Within PW91, HfSnO4 [P-4m2] is found to have a formation energy per atom of -2.48 eV per atom.
Hf<sub>3</sub>CN [R-3] was studied in DFT (PBEsol), where its N(E) within ~0.2 eV of E<sub>F</sub> equals 0.650 states/eV per atom.